* adsorbate-free Cu (111) facet, surface Cu atom (bonded to 9 Cu, and to Cl of the adsorbate; level with the adsorbate-free surface's top heavy atom; one of 9 alike) beside reacted AsCl3 (split into As (on Cu) and 3 × Cl (on Cu)), coverage 1.14 per nm²: RPBE ΔSCF on r2SCAN+rVV10 geometries (remark: its lab check passed, but had no case like this; other products may be lower) Cu 2p3/2 core-level binding energy (CLBE, Fermi-level reference, aligned to one measured peak) 932.60 eV, ΔBE(Cu 2p3/2) vs. the substrate peak -0.21 eV